Relaxed structures from a DFT study of Hf on La's site next to N on O's site in La2O3 (P-3m1); on the O site with 4 La at 2.37 to 2.45 Å

They can include metastable forms, forms that only their symmetry keeps from distorting, and reference structures, such as a clean host or a free molecule. Many lattices were held, and may come from another functional. Learned potentials proposed many of the starting structures, and made any amorphous part.

A supercell with the defect (1 Hf, 47 La, 1 N and 71 O atoms, charge -2), relaxed in r2SCAN:
120
Lattice="0 13.6321 0 11.8057 -6.816 0 0 -6.816 -12.254" pbc="T T T"
O 7.873 -6.816 -12.248
O 11.777 -6.82 -12.183
O 9.724 -3.455 -12.173
O 3.962 -0.004 -12.182
O 7.87 0 -12.247
O 1.968 3.4 -12.243
O 6.019 3.362 -12.173
O 4.248 -6.765 -12.082
O 11.494 0.05 -12.081
La 1.967 5.703 -10.865
La 11.801 -11.461 -10.769
La 3.939 -4.646 -10.769
La 11.783 -4.518 -10.78
La 3.955 2.298 -10.779
La 9.896 -7.958 -10.74
La 5.935 -7.933 -10.747
La 7.884 -4.543 -10.716
La 5.847 -1.142 -10.74
La 9.807 -1.116 -10.747
La 1.969 -1.041 -10.747
La 7.857 2.273 -10.715
O 7.949 -9.096 -10.063
O 1.968 -5.721 -10.056
O 9.837 -5.697 -10.062
O 0.068 -2.318 -10.143
O 3.869 -2.32 -10.144
O 7.794 -2.279 -10.063
O 5.903 1.118 -10.062
O 1.967 1.157 -10.096
O 0.003 4.562 -10.144
O 3.932 4.561 -10.145
O 5.943 -5.651 -9.985
O 9.798 1.166 -9.985
O 1.968 5.667 -8.376
O 5.921 -7.956 -8.291
O 9.898 -7.958 -8.298
O 11.803 -4.525 -8.336
O 1.969 -1.107 -8.316
O 5.844 -1.143 -8.298
O 9.82 -1.138 -8.291
O 3.936 2.29 -8.335
O 0.014 -4.562 -8.249
O 3.921 -4.563 -8.249
O 7.899 -4.532 -8.241
O 7.841 2.284 -8.241
La 0.011 4.57 -7.687
La 3.923 4.569 -7.686
La 5.906 -5.674 -7.599
La 9.866 -5.679 -7.644
La 0.032 -2.297 -7.631
La 3.904 -2.298 -7.631
La 7.844 -2.259 -7.637
La 5.873 1.135 -7.645
La 9.834 1.144 -7.598
La 1.967 1.157 -7.635
La 7.896 4.556 -7.638
La 1.968 7.892 -7.618
O -0.001 0.11 -6.15
O 1.968 3.422 -6.162
O 0.047 6.694 -6.159
O 3.888 6.694 -6.158
O 7.854 -6.827 -6.129
O 1.968 -3.352 -6.094
O 5.922 -3.363 -6.146
O 9.89 -3.4 -6.106
O 7.883 -0.011 -6.13
O 3.936 0.107 -6.149
O 5.852 3.416 -6.106
O 9.817 3.455 -6.147
La 11.753 -4.541 -4.692
La 3.989 2.275 -4.692
La 9.777 -7.928 -4.619
La 7.841 -4.538 -4.62
La 5.963 -1.11 -4.618
La 9.879 -1.134 -4.614
La 7.9 2.278 -4.62
La 1.969 5.637 -4.592
La 5.863 5.683 -4.613
La 3.842 -4.438 -4.514
La 1.969 -1.127 -4.475
La 0.095 9.194 -4.516
O 11.708 -8.966 -3.992
O 9.816 -5.654 -3.972
O 7.913 -2.279 -3.961
O 4.034 -2.15 -3.989
O 9.873 1.142 -3.99
O 5.925 1.162 -3.97
O 7.827 4.536 -3.96
O 1.969 7.842 -3.954
O 5.868 7.958 -3.988
O 1.968 1.267 -3.945
O 0.003 4.508 -3.898
O 3.933 4.507 -3.898
O 7.872 -4.548 -2.187
O 9.864 -1.162 -2.152
O 5.941 -1.147 -2.169
O 0.09 2.159 -2.217
O 3.845 2.16 -2.218
O 7.871 2.267 -2.188
O 9.802 5.668 -2.17
O 11.708 2.276 -2.097
O 5.878 5.654 -2.15
O 4.034 9.091 -2.095
O 1.968 5.648 -2.044
N 1.968 -0.651 -1.86
Hf 1.967 1.369 -1.873
La 9.85 -5.716 -1.508
La 7.87 -2.293 -1.503
La 11.804 -2.326 -1.499
La 3.83 -2.196 -1.546
La 5.89 1.102 -1.507
La 9.813 1.124 -1.506
La 3.937 4.49 -1.499
La 7.873 4.522 -1.503
La 5.929 7.94 -1.504
La 1.968 8.071 -1.535
La 0.109 11.435 -1.548
O 1.968 2.926 -0.277
O 9.9 -3.462 -0.053
O 5.844 3.353 -0.053
